Calculated properties

Q: What does r2SCAN+rVV10 give for tetragonal PdRb₅O₂Te(1 0 1) surface (P4/mmm, no. 123) (remark: may be polar)?
A: The surface energy is 0.3 J/m².